According to r2SCAN+rVV10, a top In atom (originally bonded to 3 O and 3 F) carrying 1 NH2 (the surface has 1 F fewer) on fluorinated (111)-oriented slab of bixbyite In2O3 with 3.4 × 10¹⁴ fluorine atoms per cm² (1.78 nm^2 surface supercell) has a q_Bader(In) of 1.95 e, a total Bader charge of the ligands of -0.50 e, an outward relaxation of the In atom of 0.09 Å, a shortest bond distance from the In atom to the surface of 2.12 Å and a residual coordination number of the In atom to the surface of 5.